Calculated properties

| Compound | Space group | System | Functional | Remark | Result | measured |
|---|---|---|---|---|---|---|
| tetragonal strontium carbodiimide | I4/mcm, #140 | - | HSEsol | - | calculated energy gap 4.19 eV | - |
| rhombohedral CoV2B6 | R-3m, #166 | - | DFT (r2SCAN) | - | maximum magnetic moment on an individual atom 1.66 μ_B; saturation magnetic polarisation J_s 0.00 T; unsigned degree of spin polarisation at E_F 0.0 %; energetic preference for ferromagnetism over the lowest-lying alternative ordering -100.3 meV per magnetic atom | - |
| orthorhombic Bi2PtK2 | Cmcm, #63 | - | r2SCANh | - | volume per atom 33.6 Å^3/atom | - |
| Be2ScF7 | C2/c | - | PBE0 | - | calculated energy gap 10.31 eV | - |
| hexagonal SnLiF3 | P63mc, #186 | - | DD-r2SCANH with spin-orbit coupling | - | calculated energy gap 7.17 eV | - |
| trigonal NbTa2S6 | P-31m, #162 | - | r2SCAN+rVV10 | - | calculated energy gap 0.00 eV | - |
| Sc3Se2Br5 | C2/m | - | rev-vdW-DF2 | - | magnetic moment 0.00 μ_B/atom | - |
| tetragonal MgSiSe3 | P42/mnm, #136 | - | r2SCAN+rVV10 | - | volume per atom 27.4 Å^3/atom | - |
| Be4Ti2N5 | R-3m | - | DFT (r2SCAN) | - | volume per atom 8.0 Å^3/atom | - |
| Y2Bi4Se9 | P-3m1 | - | hybrid DFT (HSE06) | - | calculated E_g^dir 1.01 eV | - |
| Li4GeO4 | Cmcm | - | r2SCAN+rVV10 | - | crystallographic density D_x 3.22 g cm⁻³; E_compound − E_competing phases -33 meV per atom; energy of cohesion 4.62 eV atom⁻¹ | - |
| CaB2S4 | I-4 | - | DFT (r2SCAN) | - | crystallographic density D_x 2.53 g cm⁻³; E_compound − E_competing phases 64 meV per atom; energy of cohesion 4.75 eV atom⁻¹ | - |
| K3VO4 | I-42m | - | hybrid DFT (HSE06) | - | calculated energy gap 5.45 eV | - |
| CaTm2Se4 | P2/m | - | r2SCAN+rVV10 | 4f moments left out | magnetic moment 0.00 μ_B/atom | - |
| monoclinic ErO2H2Cl | P21/m, #11 | - | vdW-DF-cx | - | crystallographic density D_x 5.77 g cm⁻³; E_compound − E_competing phases -41 meV per atom | - |
| orthorhombic PtMnO4 | Fdd2, #43 | - | r2SCAN+U | - | enthalpy of formation -1.27 eV atom⁻¹ | - |
| hexagonal BePtV | P63/mmc, #194 | non-spin-polarized | DFT (r2SCAN) | - | volume per atom 12.0 Å^3/atom | - |
| tetragonal aluminum orthophosphate | P-42m, #111 | - | DFT (r2SCAN) | - | crystallographic density D_x 2.85 g cm⁻³; E_compound − E_competing phases 204 meV per atom; energy of cohesion 5.71 eV atom⁻¹ | AlPO4 (phase not stated): density 2.56 g/cm³ (296 K) |
| orthorhombic SnCd2S4 | Imma, #74 | compare: mixture | RPBE | - | V_0 (RPBE) 24.85 Å^3/atom; RPBE enthalpy of formation ΔH_f at 0 K -0.438 eV atom⁻¹ | - |
| trigonal MoYBr6 | P321, #150 | - | r2SCAN+D4 | - | maximum magnetic moment on an individual atom 1.89 μ_B; saturation magnetic polarisation J_s 0.00 T | - |
| Cs4AuI3 | Pm-3m | - | DFT (PBE) | - | volume per atom 58.9 Å^3/atom | - |
| tetragonal NiAg2Ba2O2S2 | I4/mmm, #139 | - | r2SCAN linear response, Monte Carlo | - | linear-response Néel temperature T_N 137 K | - |
| trigonal IrLaI | P-3m1, #164 | - | r2SCAN+rVV10 | - | enthalpy of formation -1.26 eV atom⁻¹ | - |
| fct PtCo | - | - | DFT (r2SCAN) | - | shear modulus 98 GPa; E 258 GPa | PtCo (phase not stated): Young's modulus 196.13 GPa (tempered after quenching, partly ordered) |